Computed values

With r²SCAN, we obtain for monoclinic SrTiF5 (strontium titanium fluoride) [C2/c] (at 3 GPa) (remark: without LO-TO splitting) a maximum zone-center phonon frequency (no LO-TO splitting) of 597 1/cm.